DFT results

According to r2SCAN+D3(BJ), HfNb3S8 in C2/m, No. 12 has a DOS within ~0.4 eV of E_F of 0.491 states/eV per atom. According to PBEsol, Mg2ZnCdTe4 in Pm has a static relative permittivity of 10. At the PBEsol+SOC level, W3Fe in Cmmm shows a net spin moment of 0.5 μ_B/atom. At the PBEsol level, C2Ge3Pb5 in R3m, No. 160 (external pressure of 4 GPa) shows an atomic volume of 24 A^3/atom.